bare Ru(0001), band of the Al-C stretch of CH3 bonded to Al (mixed with the rock of CH3 bonded to Al; one mode per cell) at the reacting site after the step AlMe3 → AlMe2* + Me*, 1.0 nm² cell by rev-vdW-DF2 (remark: the product may have lower forms) => mean length of the stretching bonds 1.963 Å
MgO (space group Fm-3m), Li_{Mg}-Ga_{Mg} associate, charge -1, spin 1/2, about C2v symmetry, nucleus: Li with 6 O at 2.10 to 2.21 Å, part of the defect, 2.9 Å from the atom with the most spin by PBEsol on HSE06 geometries (remark: this charge is never the stable one) => isotropic ⁷Li hyperfine coupling a 1.60 MHz, axial ⁷Li hyperfine coupling b (A∥ = a + 2b) 0.46 MHz, quadrupole coupling eQVzz/h of ⁷Li -0.04 MHz, net spin on the atom (in its Voronoi cell) 0.001 electrons
reaction Mo(CH2CHCH2)Cp(CO)2(g) + 21/2 O2(g) → Mo(s) + 8 CO2(g) + 2 CO(g) + 5 H2O(g) by rev-vdW-DF2 (remark: this method missed its lab check, putting depositions too far uphill) => electronic reaction energy -42.06 eV, reaction free energy with each gas at 1 bar (200 °C) -44.06 eV, reaction free energy with each gas at 1 bar (300 °C) -44.52 eV, reaction free energy with each gas at 1 bar (400 °C) -44.97 eV
amorphous In-Ga oxide (In:Ga = 1:5), O atom (bonded to 1 In and 2 Ga; 3.25 Å from the defect) at an O vacancy (charge 0; the missing O was bonded to 3 Ga; nearest metals Ga at 1.5 Å, Ga at 1.8 Å, Ga at 2.4 Å, Ga at 2.9 Å and In at 3.6 Å) by DFT-r2SCAN (remark: such values missed their lab check; a learned potential made the glass) => quadrupole coupling C_Q of ¹⁷O 5.48 MHz, field-gradient asymmetry η 0.56